Calculated properties

Formula  Space group  Method  Remark  Energy per atom referenced to the R3m structure [meV per atom]
6H-SiC  P63mc  PBE  doubtful: it includes the strain energy of another functional's geometry  -0.82